First-principles data

DFT-LDA predicts that hexagonal HfZr2B6 in P6/mmm, hexagonal has a calculated bandgap energy of 0.00 eV.
vdW-DF2 predicts that cubic cadmium(II) sulfide in F-43m, cubic (-1.5% uniaxial strain along [111]) has a strain energy per atom of 1.232 meV/atom and a uniaxial stress (+ tensile, − compressive) of -0.828 GPa.
MACE-MPA-0 (machine-learned potential) gives ScC3O6H3 in R3m a frequency of the lowest Γ-point optical mode (negative values denote imaginary frequencies) of 127.1 1/cm.
CHGNet 0.3.0 (machine-learned potential) predicts that orthorhombic cobalt digermanide in Cmce, orthorhombic (+5.4% shear strain between [001] and [100]) has a frequency of the lowest Γ-point optical mode (negative values denote imaginary frequencies) of 23.89 1/cm.
DFT (PBEsol) predicts that tetragonal BaPtSn3 in I4mm, tetragonal has an intrinsic resistivity at 300 K of 20.8 micro-ohm cm.
DFT (PBEsol) predicts that orthorhombic Au2ZnSiS4 in Pmn2_1, orthorhombic (-1.2% biaxial strain in the (001) plane) has a strain energy per atom of 1.074 meV/atom and a direction-averaged in-plane stress σ_ip (positive for tension) of -0.654 GPa.
r2SCAN meta-GGA predicts that CuAgSiSe3 in P21 has an atomic volume of 22.6 A^3/atom.
HSE06 hybrid DFT predicts that tetragonal HfTiNbAu in P4mm, tetragonal has a calculated bandgap energy of 0.00 eV.
rMS-RPBEl gives InAlGa2O6 in Cm a ΔE_f of -1.90 eV per atom.
HISS predicts that orthorhombic In2NP in Pmc2_1, orthorhombic has a calculated smallest valence-to-conduction band gap at the same k-point of 0.647 eV.
DFT (PBEsol) predicts that RbAlAsH in P3m1 has an effective mass of electrons of 0.17 m₀.
optB86b-vdW gives tetragonal NiCu2Pt in P4/mmm, tetragonal a ΔE_f of -0.07 eV per atom.